| compound | symmetry | system | method | result |
|---|---|---|---|---|
| (10-10)-oriented YF3 surface | P-3m1 | 10.2 Å thick film | PET-OMAD-S (machine-learned potential) | surface energy per unit area 0.41 J/m² |
| MgS | - | (001) film, about 10 Å thick, with Sn for the outermost Mg | r²SCAN | IP 4.51 eV |